First-principles data

Ba$_{2}$TiOF$_{6}$ (Cc), absolute temperature 300 K by DFT (r2SCAN) => cubic forces at classical thermal displacements percent of harmonic 19, four phonon percent of heat carrying phonons scattering 10, tunnelling percent of conductivity 26
6H-zinc monosulfide, absolute temperature 300 K by DFT (r2SCAN) => cubic forces at classical thermal displacements percent of harmonic 21, four phonon percent of heat carrying phonons scattering 18, tunnelling percent of conductivity 1
Sr$_{2}$CuO$_{2}$Cl (R-3m), absolute temperature 300 K by DFT (r2SCAN) => cubic forces at classical thermal displacements percent of harmonic 21, four phonon percent of heat carrying phonons scattering 13, tunnelling percent of conductivity 3
calcium rhodium boride (CaRh$_{2}$B$_{2}$) (Fddd), absolute temperature 600 K by DFT (r2SCAN) => cubic forces at classical thermal displacements percent of harmonic 21, four phonon percent of heat carrying phonons scattering 8, tunnelling percent of conductivity 5
delafossite CuRhO$_{2}$ (R-3m), absolute temperature 600 K by DFT (r2SCAN) => cubic forces at classical thermal displacements percent of harmonic 21, four phonon percent of heat carrying phonons scattering 28, tunnelling percent of conductivity 0.00
ZnAl2S4 (I-4), at 300 K by DFT (r2SCAN) => cubic forces at classical thermal displacements percent of harmonic 17, four phonon percent of heat carrying phonons scattering 7, tunnelling percent of conductivity 0.00
Mg(VO)$_{2}$(PO$_{4}$)$_{2}$ (C2/m), absolute temperature 600 K by r²SCAN+U => cubic forces at classical thermal displacements percent of harmonic 19, four phonon percent of heat carrying phonons scattering 25, tunnelling percent of conductivity 15
LiNbO3-type FeScO$_{3}$ (R3c), absolute temperature 600 K by r²SCAN+U => cubic forces at classical thermal displacements percent of harmonic 21, four phonon percent of heat carrying phonons scattering 9, tunnelling percent of conductivity 14
strontium selenogallate (Cccm), absolute temperature 600 K by r²SCAN+rVV10 => cubic forces at classical thermal displacements percent of harmonic 26, four phonon percent of heat carrying phonons scattering 13, tunnelling percent of conductivity 11
CrSbS (P2$_{1}$3), absolute temperature 300 K by DFT (r2SCAN) => cubic forces at classical thermal displacements percent of harmonic 17, four phonon percent of heat carrying phonons scattering 3, tunnelling percent of conductivity 1
monoclinic double perovskite Sr$_{2}$SmNbO$_{6}$, absolute temperature 300 K by DFT (r2SCAN) => cubic forces at classical thermal displacements percent of harmonic 16, four phonon percent of heat carrying phonons scattering 14, tunnelling percent of conductivity 22
monoclinic Cu2SiS3 (Cc), at 300 K by DFT (r2SCAN) => cubic forces at classical thermal displacements percent of harmonic 21, four phonon percent of heat carrying phonons scattering 12, tunnelling percent of conductivity 3
indium titanium oxide (In$_{2}$Ti$_{2}$O$_{7}$) (C2/m), absolute temperature 300 K by DFT (r2SCAN) => cubic forces at classical thermal displacements percent of harmonic 15, four phonon percent of heat carrying phonons scattering 11, tunnelling percent of conductivity 6
calcium titanium oxide (CaTi$_{4}$O$_{9}$) (P4/n), absolute temperature 300 K by DFT (r2SCAN) => cubic forces at classical thermal displacements percent of harmonic 15, four phonon percent of heat carrying phonons scattering 5, tunnelling percent of conductivity 11
holmium oxide chloride (P4/nmm), absolute temperature 300 K by DFT (r2SCAN) => cubic forces at classical thermal displacements percent of harmonic 13, four phonon percent of heat carrying phonons scattering 11, tunnelling percent of conductivity 3
AuGaS2 (Cc), at 300 K by DFT (r2SCAN) => cubic forces at classical thermal displacements percent of harmonic 19, four phonon percent of heat carrying phonons scattering 24, tunnelling percent of conductivity 2
rubidium calcium tribromide (Pnma), absolute temperature 300 K by r²SCAN+rVV10 => cubic forces at classical thermal displacements percent of harmonic 28, four phonon percent of heat carrying phonons scattering 21, tunnelling percent of conductivity 31
ScNbO4 (Pnc2), at 600 K by DFT (r2SCAN) => cubic forces at classical thermal displacements percent of harmonic 20, four phonon percent of heat carrying phonons scattering 6, tunnelling percent of conductivity 20
ZrSnO4 (I-4m2), at 600 K by DFT (r2SCAN) => cubic forces at classical thermal displacements percent of harmonic 19, four phonon percent of heat carrying phonons scattering 11, tunnelling percent of conductivity 5
Ba$_{3}$GaS$_{4}$Cl (Pnma), absolute temperature 300 K by r²SCAN+rVV10 => cubic forces at classical thermal displacements percent of harmonic 20, four phonon percent of heat carrying phonons scattering 9, tunnelling percent of conductivity 25
copper scandium selenide (CuSc$_{5}$Se$_{8}$) (F-43m), absolute temperature 300 K by DFT (r2SCAN) => cubic forces at classical thermal displacements percent of harmonic 21, four phonon percent of heat carrying phonons scattering 8, tunnelling percent of conductivity 6
barium yttrium chromium oxide (Ba$_{2}$YCr$_{3}$O$_{7}$) (Pmmm), absolute temperature 300 K by r²SCAN+U => cubic forces at classical thermal displacements percent of harmonic 15, four phonon percent of heat carrying phonons scattering 5, tunnelling percent of conductivity 7
silicon ditelluride (P2$_{1}$/c), absolute temperature 600 K by r²SCAN+rVV10 => cubic forces at classical thermal displacements percent of harmonic 26, four phonon percent of heat carrying phonons scattering 18, tunnelling percent of conductivity 13
gallium sesquioxide (P6$_{3}$/mmc), absolute temperature 300 K by DFT (r2SCAN) => cubic forces at classical thermal displacements percent of harmonic 14, four phonon percent of heat carrying phonons scattering 6, tunnelling percent of conductivity 9
CsTlY2S4 (P-6m2), at 600 K by r²SCAN+rVV10 => cubic forces at classical thermal displacements percent of harmonic 27, four phonon percent of heat carrying phonons scattering 21, tunnelling percent of conductivity 9
calcium manganese nitride (Ca$_{2}$MnN$_{3}$) (C2/c), absolute temperature 300 K by DFT (r2SCAN) => cubic forces at classical thermal displacements percent of harmonic 15, four phonon percent of heat carrying phonons scattering 17, tunnelling percent of conductivity 26
Ba3Zr2VO9 (C2/m), at 300 K by r²SCAN+U => cubic forces at classical thermal displacements percent of harmonic 14, four phonon percent of heat carrying phonons scattering 7, tunnelling percent of conductivity 14
Ni$_{3}$VO$_{4}$(AsO$_{4}$) (C2/m), absolute temperature 600 K by r²SCAN+U => cubic forces at classical thermal displacements percent of harmonic 22, four phonon percent of heat carrying phonons scattering 6, tunnelling percent of conductivity 10
aluminum molybdenum oxide (Al$_{2}$MoO$_{6}$) (P4$_{2}$/mnm), absolute temperature 600 K by DFT (r2SCAN) => cubic forces at classical thermal displacements percent of harmonic 19, four phonon percent of heat carrying phonons scattering 10, tunnelling percent of conductivity 21
CaTiTeO$_{6}$ (P-31c), absolute temperature 300 K by DFT (r2SCAN) => cubic forces at classical thermal displacements percent of harmonic 14, four phonon percent of heat carrying phonons scattering 4, tunnelling percent of conductivity 5
Y-211 (Pnma), absolute temperature 600 K by DFT (r2SCAN) => cubic forces at classical thermal displacements percent of harmonic 20, four phonon percent of heat carrying phonons scattering 11, tunnelling percent of conductivity 31
Nb4SiTe4 (Pbam), at 600 K by r²SCAN+rVV10 => cubic forces at classical thermal displacements percent of harmonic 21, four phonon percent of heat carrying phonons scattering 6, tunnelling percent of conductivity 2